Computed values

1. tetragonal As2LaNiPd (I-4m2, tetragonal), +1% (110) biaxial strain: GGA-PBEsol strain normal to the (110) plane -1.048 %
2. monoclinic Ba2LuO6W (C2/m, monoclinic): GGA-PBEsol bulk modulus 160 GPa
3. tetragonal In5PtZr (P4/mmm, tetragonal): HSE03 calculated band gap 0.00 eV
4. orthorhombic AlB2N3 (Imm2, orthorhombic), under 8 GPa: PET-OMAD-S (machine-learned potential) volume 7.1 Å³/atom